DFT results

2H-niobium(IV) selenide [P6₃/mmc], W_Nb, 1 out of 8 / DFT (PBEsol) / D(E) averaged from about 0.4 eV below to about 0.4 eV above EF 0.652 states/eV per atom
SrCaY₄S₈ (strontium calcium yttrium sulfide) [R3m], neutral Oᵢ, 28-atom host supercell / DFT (r2SCAN) / largest displacement magnitude among host-lattice atoms 1.613 Å
Ba₂SeTe (112̄0) [R3̄m], 9.5 Å thick layer / hybrid DFT (HSE06) / EA 2.0 eV
MgCdZn₂Te₄ (magnesium cadmium zinc telluride) [P3m1], (112̄0) face, 8.8 Å thick layer / hybrid DFT (HSE06) / ionisation energy 6.1 eV
Ni-Cu-Sn compound NiCuSn₂ [Pmma], neutral V_Cu, 32-atom simulation cell, with respect to the elemental phases / DFT (r2SCAN) / defect formation enthalpy ΔHf 0.6 eV
Ta-Rh-Ni compound TaRhNi₄ [F4̄3m], neutral V_Ta, 24-atom host supercell / DFT (r2SCAN) / mean outward relaxation of the nearest neighbours around the defect 0.010 Å / largest displacement magnitude among host-lattice atoms 0.028 Å
Zn₂Ge₃O₈, slab cut parallel to the (100) plane, approximately 10 Å thick, indexed in the unit cell of the ordered structure / hybrid DFT (HSE06) / calculated Eg^dir 4.548 eV
Sc-Co-Pd-Al compound ScCoPdAl [F4̄3m], (110) face, 4.3 Å thick layer / mBEEF (remark: doubtful: it includes the strain energy of another functional's geometry) / specific surface energy 1.5 J/m²
Ca-Zn-Sn compound CaZnSn [F4̄3m], Cd_Sn, 1 out of 8 / PET-MAD-S 1.6 (machine-learned potential) / substitution energy E_sub 1.3 eV
Mg-Ni-Sn compound MgNiSn₂ [Cmmm], (100) face, 11.5 Å thick layer / HSE12s (remark: doubtful: it includes the strain energy of another functional's geometry) / specific surface energy 0.8 J/m²
Hf-Fe-Pt-Al compound HfFePtAl [F4̄3m], (110) face, 10.9 Å thick layer / DFT (r2SCAN) / calculated Eg 0.0 eV
WMoSTe3 [P3m1], neutral S-on-Te antisite (site 6 of 6), 48-atom cell / hybrid DFT (HSE06) / calculated largest spacing between adjacent energy levels near the Fermi level 0.292 eV / calculated E_gap (HOMO-LUMO) 0.292 eV
Pa3P4 [I-43d], neutral H interstitial, 28-atom cell / r2SCAN-L / D(E) averaged from about 0.4 eV below to about 0.4 eV above EF 1.379 states/eV per atom
Ta-Ru-Co-Zn compound TaRuCoZn [F4̄3m], (110) face, 16.9 Å thick layer / DFT-LDA (remark: doubtful: it includes the strain energy of another functional's geometry) / specific surface energy 2.8 J/m²
Ir₃TeS [R3] / OFR2 (remark: doubtful: it includes the strain energy of another functional's geometry) / energy relative to the composition-weighted average of Ir₃Te₂ and Ir₃S₂ in their R32 forms 23.15 meV per atom
Ni-Cu-Al compound Ni₂Cu₂Al₃ [R3m] / PET-OMat-S (machine-learned potential) / lowest zone-center optical phonon frequency (negative if imaginary) 62.20 cm-1
GeGa₄Se₇ [Pc], neutral V_Ga (site 1 of 4), 48-atom host supercell / HISS / calculated largest spacing between adjacent energy levels near the Fermi level 1.623 eV / net spin magnetic moment per cell 1 μB / maximum local spin moment 0.422 μB
Y8Ge5Te [I-4], neutral Y-on-Ge antisite (site 1 of 2), 28-atom cell / rev-vdW-DF2 / D(E) averaged from about 0.4 eV below to about 0.4 eV above EF 0.804 states/eV per atom
In₅GaAs₂Sb₄ (100) [C2], 20.1 Å thick layer / DFT (r2SCAN) / calculated Eg^dir 0.291 eV
Ti-Mo compound TiMo₇ [R3̄m], neutral Mo_Ti, 32-atom simulation cell, Ti-rich chemical potentials / hybrid DFT (HSE06) (remark: doubtful: it includes the strain energy of another functional's geometry) / defect formation enthalpy ΔHf 0.5 eV
Mg₂Zn₃S₅ (magnesium zinc sulfide) [Imm2], F_S (next to 3 Mg and 1 Zn), 1 out of 15 / DFT (PBEsol) / net spin magnetic moment per cell 0.958 μB / maximum local spin moment 0.127 μB
Li₂NiO₂ (lithium nickel oxide), slab cut parallel to the (0001) plane, thickness t ≈ 10 Å / OFR2 / EA 1.0 eV
ScGaAl₂O₆ (scandium gallium aluminum oxide) [P3̄m1], (101̄0) face, 8.2 Å thick layer / vdW-DF2 / ionisation energy 6.5 eV
Hf₄TaC₃N₂ [Cm], neutral V_Hf (site 2 of 4), 30-atom host supercell / DFT (PBEsol) / D(E) averaged from about 0.4 eV below to about 0.4 eV above EF 0.201 states/eV per atom
Mn-Fe-Pt-Ni compound MnFe₆PtNi₂ [P4mm] / SevenNet-0 (machine-learned potential) / modulus of rigidity (Hill average) 61.70 GPa / Young's modulus E in the Hill approximation 164.3 GPa / elastic stiffness c11 272.5 GPa / elastic stiffness c12 93.05 GPa / elastic stiffness c13 138.4 GPa / elastic stiffness c33 187.4 GPa
YAlC (yttrium aluminum carbide) [Cmcm], (110) face, 13.0 Å thick layer / DFT (PBEsol) / D(E) averaged from about 0.2 eV below to about 0.2 eV above EF 0.484 states/eV per atom
Yb-Ag compound Yb₅Ag₃ [Fmmm], neutral V_Yb (site 3 of 3), 32-atom simulation cell, Yb-rich chemical potentials / DFT (r2SCAN) (remark: doubtful: it includes the strain energy of another functional's geometry) / defect formation enthalpy ΔHf 1.5 eV
Mg-Ni-Sn compound Mg₁₄NiSn [P6̄m2], neutral V_Mg (next to 10 Mg and 2 Ni), 32-atom simulation cell, with respect to the elemental phases / DFT (PBEsol) / defect formation enthalpy ΔHf 0.5 eV
Y-Ir compound Y₅Ir₂ [P1̄], Pd_Ir, 1 out of 8 / DFT (r2SCAN) / a 6.551 Å / lattice parameter b 7.196 Å / unit cell dimension c 8.589 Å / avg. dopant–NN distance (8 neighbors) 3.020 Å / atomic volume change ΔΩ/Ω0 0.588 %
InGaAsSb [Pmn21], Al substituting for Ga, 1 in 8 / PET-MAD-S 1.6 (machine-learned potential) / substitution energy E_sub -0.3 eV
Ta₆TeS₃ [Amm2] / r2SCAN+D3(BJ) / D(E) averaged from about 0.4 eV below to about 0.4 eV above EF 0.521 states/eV per atom
NbWB [Cmcm], (100) surface, 9.7 Å film / hybrid DFT (HSE06) / D(E) averaged from about 0.2 eV below to about 0.2 eV above EF 0.477 states/eV per atom